Computed values

We ran RPBE ΔSCF on r2SCAN+rVV10 geometries on a Ti atom (in C9H21O3Ti; bonded to 3 O, and to N of the surface) of the adsorbed product of the step Ti(OiPr)4 → Ti(OiPr)3* + OiPr* on clean TiN(100) slab (coverage 0.86 per nm²) (remark: not checked against measurements; not fully relaxed in its magnetic state; the product may have lower forms; less sure for a transition metal in a compound) and found that its core-level Ti 2p3/2 binding-energy shift (relative to Ti bonded to 4 O in gaseous Ti(OiPr)4, after adding the adsorbate-free surface's work function) is -4.59 eV. When a surface Ti atom (bonded to 5 O, and to Br of the adsorbate; 0.8 Å below the adsorbate-free surface's top heavy atom) beside intact adsorbed HBr on bare anatase TiO2(101) (coverage 0.86 per nm²) is calculated with HSE06 ΔSCF on r2SCAN+rVV10 geometries (remark: its lab check passed, but had no case like this; at best metastable, as a reacted form is lower; less sure for a transition metal in a compound), the binding energy offset of the titanium 2p3/2 photoemission peak from the substrate's own peak is -0.13 eV.